Simulation summary

## orthorhombic LaAc2GaN3 (Cmc21, No. 36)
r²SCAN results
ΔE_f: -1.23 eV per atom

## Ti2TaAu2C2 (R-3m)
r²SCAN results
ΔE_f: -0.73 eV per atom